Computed values

With r2SCAN+rVV10, we obtain for CsInI2 [Pmma] a mean atomic volume of 42 Å³/atom.

Calculations on Na2Fe3O6 [P-1] with r2SCAN yield a mean atomic volume of 11 Å³/atom.

With r2SCAN+U, we obtain for NaFe2O4 [P2/m] a mean atomic volume of 12 Å³/atom.

Calculations on Zn3(SO4)2(TeO3) [P1] with r2SCAN yield a mean atomic volume of 13 Å³/atom.